Calculations on a Cl atom (in ClH2Si; bonded to Si, and to Si of the surface) of reacted SiH2Cl2 (split into ClH2Si (on N and Si) and Cl (on Si)) on adsorbate-free β-Si3N4(0001) (coverage 0.67 × 10¹⁴ cm⁻²) with r2SCAN on r2SCAN+rVV10 geometries (remark: the surface is metastable, as it has a lower form; other products may be lower) yield an initial-state Bader charge of Cl (no core hole) of -0.76 e, a Bader charge on Cl in the core-hole state, including the charge of the hole of -0.05 e and a ΔN_Bader of the adsorbate (core-hole state minus ground state, overestimates charge transfer) of 0.24.
Calculations on an O atom (bonded to 2 Ga and 1 Zn at 1.85 to 2.04 Å) (the higher in coupling of 2 such) in a-In–Ga–Zn–O with cation ratio In:Ga:Zn = 1:3:2 (undefected host, quenched structure no. 7) with LAK on r2SCAN geometries (remark: such values missed their lab check; a learned potential made the glass) yield an oxygen-17 quadrupolar coupling C_Q of 4.05 MHz.
Calculations on a surface O atom (bonded to Si; accepting an H bond from N, accepting an H bond from O; 0.3 Å below the adsorbate-free surface's top heavy atom) beside reacted HfCp(NMe2)3 (turned into C11H25HfN3 (with H2 from the slab, on O)) on α-quartz SiO2(0001) with a geminal silanol density of 9.7 nm⁻² (coverage 0.70 × 10¹⁴ cm⁻²) with r2SCAN on r2SCAN+rVV10 geometries (remark: other products may be lower) yield an initial-state Bader charge of O (no core hole) of -1.52 e and a Bader charge on O in the core-hole state, including the charge of the hole of -0.86 e.
With harmonic transition-state theory on rev-vdW-DF2, we obtain for the surface reaction BN(ads) → B(ads) + N(ads) on Al/Ni-terminated NiAl(110) (remark: this method missed its lab check on barriers) a log10(k1/s⁻¹), forward step, T = 200 °C of -5.7, a log10(k1/s⁻¹), forward step, T = 300 °C of -2.5, a log10(k1/s⁻¹), forward step, T = 400 °C of -0.1 and a log10(k_rev/s⁻¹) at 300 °C, per site at unit coverages of 3.6.
With r2SCAN+rVV10, we obtain for a surface Hf atom (bonded to 7 O; 2.6 Å below the adsorbate-free surface's top heavy atom) beside intact adsorbed HfCp(NMe2)3 on amorphous HfO2 with 6.7 OH per nm² (coverage 0.84 per nm²) (remark: one small patch, and a learned potential made the glass; at best metastable, as a reacted form is lower; a bond of the surface opens) a minimum Hf–O bond length of 1.98 Å and a Hf-O bond length (max) of 2.52 Å.
Calculations on a Si dangling bond (backed by two Si and one O) near the interface of HfO2/SiO2 on Si(001) (0.6 Å into the Si from interface 1, the upper (001) face of Si against SiO2, total charge 0, reaction: Si-H → bare Si + H on a nearby anion) with HISS (remark: one path at one site in one model; the products have a lower arrangement; the same calculation in HSE06 missed its lab check) yield a reverse energy barrier of 0.10 eV and a reaction energy ΔEr (EFS − EIS) of 3.42 eV.
With scalar-relativistic Hartree-Fock, we obtain for an isolated neutral C–Ne atom pair (lowest state found, referenced to the free atoms) (remark: not checked against measurements) a V(r = 2.2 Å) of 0.209 eV and a V(r = 2.4 Å) of 0.100 eV.
Calculations on the planar fault in IrAl (CsCl prototype, starting configuration 1/2[1 -1 1](2 3 1) APB, resulting shift ≈ [0.28 -0.32 0.39]) with r²SCAN (remark: not checked against measurements; it slid to another displacement vector as it relaxed) yield an E_APB of 0.951 J/m^2.